{"compound": "Q³ α-cristobalite SiO₂(101) surface (4.9 SiOH nm⁻²)", "system": "band of the bend of OH bonded to Si (mixed with the rock of CH3 bonded to N; antisymmetric N-C stretch of CH3 bonded to N; the higher in wavenumber of 2 such; one mode per cell) at the reacting site after the step O-SiMe3* + ZrCp(NMe2)3 → O-Zr(C5H5)(NMe2)2* + SiMe3(NMe2) (earlier: SiMe3(NMe2) binds at O-H and loses NMe2 as HNMe2), 1.6 nm² cell", "method": "r2SCAN+rVV10", "remark": "the product may have lower forms", "share of the named motion in the band [%]": 52}
{"compound": "amorphous InGaZnO₄ with a surface OH density of 6.9 nm⁻²", "system": "band of the Ga-O stretch of O bonded to two Ga and two Zn (one mode per cell) at the reacting site before the step O-H* + O-ZnEt* → (O)2Zn* + C2H6 (earlier: ZnEt2 binds at O-H and loses Et as C2H6), 1.2 nm² cell", "method": "r2SCAN+rVV10", "remark": "one small patch, and a learned potential made the glass; less sure, as it couples to atoms that were held", "share of the named motion in the band [%]": 64}